Calculated properties

Formula & Space group & Functional & Static relative permittivity \\
\hline
orthorhombic Gd$_2$Ti$_2$O$_7$ & #36 & r2SCAN and HSE06 & 36.9 \\
hexagonal Rb$_3$Mo$_2$Cl$_9$ & #194 & r2SCAN+U+rVV10 and HSE06 & 6.0 \\